DFT-PBEsol run on RbScCdF6 [P312, No. 149] finished: average volume per atom = 18.7 Å3/atom
DFT-r2SCAN run on ordered Hf0.5Ti0.5Al [P4/mmm, No. 123] finished: mean density of states in a window of roughly ±0.2 eV centred on EF = 0.718 states/eV per atom, mean magnitude of the group velocity on the Fermi surface = 4.581 10⁵ m/s
OFR2 run on CoNiW2P4 [P-3m1, No. 164] finished: mean density of states in a window of roughly ±0.2 eV centred on EF = 0.323 states/eV per atom
DFT-PBEsol run on KRbTlI3 [C2/c, No. 15] (remark: doubtful) finished: electron band mass = 0.41 m0
DFT-r2SCAN run on CoPdNi2 [R3m, No. 160], +1.2% biaxial strain in the (0001) plane finished: average volume per atom = 12.0 Å3/atom
DFT-PBEsol run on ordered W0.5Mo0.5Si0.5Ge1.5 [Cm, No. 8], +0.5% uniaxial strain along [100] finished: mean density of states in a window of roughly ±0.2 eV centred on EF = 0.211 states/eV per atom, E(ε) − E(0) = 0.454 meV/atom, uniaxial tensile stress (negative in compression) = 1.866 GPa
DFT-r2SCAN run on A15 Nb3Si, +1% uniaxial strain along [110], other dimensions held finished: mean nearest-neighbour (NN) spacing = 2.628 Å, distance from silicon to the closest atom in its first coordination shell = 2.855 Å, maximum distance from Si to its first-shell neighbors = 2.868 Å
BEEF-vdW run on NbNi2 [P6/mmm, No. 191], on the lattice of MoNi2 finished: mean density of states in a window of roughly ±0.2 eV centred on EF = 1.217 states/eV per atom, mean magnitude of the group velocity on the Fermi surface = 3.501 10⁵ m/s, maximum atom-resolved spin moment = 0.000 μ_B
AM05 run on Zr2TiCu [P4/mmm, No. 123], +1% biaxial strain in the (100) plane finished: mean density of states in a window of roughly ±0.2 eV centred on EF = 0.832 states/eV per atom, mean magnitude of the group velocity on the Fermi surface = 2.832 10⁵ m/s
SevenNet-l3i5+D3(BJ) (machine-learned potential) run on Zn2Al2Se5 [P-3m1, No. 164] finished: elastic modulus C44 = 11.76 GPa, ν_VRH = 0.299
DFT-PBEsol run on LaAlSi [I41md, No. 109] finished: lowest optical phonon frequency at Γ (imaginary shown as negative) = 111.5 1/cm
DFT-PBEsol run on TiSi2C3 [P63mc, No. 186] finished: elastic modulus C13 = 90.82 GPa, elastic modulus C33 = 419.3 GPa, elastic modulus C44 = 33.35 GPa, ν_VRH = 0.319, aggregate compressional wave velocity VP = 9.437 km s⁻¹, aggregate shear-wave velocity VS = 4.868 km s⁻¹
DFT-r2SCAN run on HfZrRu2Bi2 [P-4m2] (remark: without LO-TO splitting) finished: highest-frequency Γ mode without LO–TO splitting = 190 1/cm
DFT-PBEsol run on MnAl2 [P6/mmm] (remark: not the ground state) finished: average volume per atom = 13.4 Å3/atom
r2SCAN+D3(BJ) run on orthorhombic SiSe2 [Ibam] finished: average lattice thermal conductivity at room temperature = 5.869 W m-1 K-1, isotropic average of the lattice thermal conductivity tensor at room temperature in the absence of isotopic disorder = 6.129 W m-1 K-1
DFT (LDA) run on CdHg2STe2 [P3m1] finished: average volume per atom = 29.9 Å3/atom